Calculated properties

crystal  system  functional  bond distance of the new Co-N bond in the product state [Å]
β-Si3N4(0001) with 6.0 NH2 and 6.0 NH per nm²  reaction Co(CO)3(NO) → Co(CO)2(NO)* + CO (neutral ligand's displacement), 1.50 nm² cell  r²SCAN+rVV10  2.06